DFT results

Compound	Symmetry	Theory	Remark	E_f [eV atom⁻¹]
zircon O4ScV	-	GAM	-	-2.49
CdMg3S2Te2	No. 6	PET-MAD-S 1.6 (machine-learned potential)	-	-1.14
CdSe3TeZn3	No. 160	DFT (PBEsol)	-	-0.56
MnO4Pt	No. 109	HSE06 hybrid DFT	-	-1.05
BrCl5GaGeNa	No. 1	DFT (PBEsol)	-	-1.16
Ba2CuAgGe6	Amm2	rev-vdW-DF2	-	-0.37
Ta2NbW3	Cmmm	r2SCAN meta-GGA	-	-0.05
AuBiOS	No. 67	DFT-LDA	doubtful: it includes the strain energy of another functional's geometry	-0.80
CdHg4S8Zn3	No. 160	r2SCAN+D3(BJ)	doubtful: it includes the strain energy of another functional's geometry	-0.59
CuMgP	No. 216	DFT (PBEsol)	-	-0.38
BeGe2PSb3Zn	No. 1	HSE06 hybrid DFT	doubtful: it includes the strain energy of another functional's geometry	-0.07
O2S4SrTa2	No. 5	r2SCAN meta-GGA	-	-2.03
AuPd3	No. 139	LAK	-	-0.08
Al2BiSbO8	Cmmm	r2SCAN meta-GGA	-	-2.07
As2GaIn5P4	No. 5	r2SCAN meta-GGA	-	-0.39
Ga3Rh2RuSc3	No. 189	r2SCAN meta-GGA	-	-0.83
CsInSe	No. 12	r2SCAN+D4	doubtful: it includes the strain energy of another functional's geometry	-0.88
ReRh2	Immm	RPA@r2SCAN	-	-0.11
AgAl3Cu2O6	No. 12	MS-PBEl	doubtful: it includes the strain energy of another functional's geometry	-1.99
Li2Mg2SbP	P4mm	PBEsol+D3	-	-0.57
GaIn3NSb3	No. 160	r2SCAN+D4	-	0.07
CsInTe2	No. 119	HSE06 hybrid DFT	-	-0.82
Mg2RuGa	P63/mmc	DFT (PBEsol)	-	-0.17
IrRh7	No. 225	r2SCAN meta-GGA	-	-0.01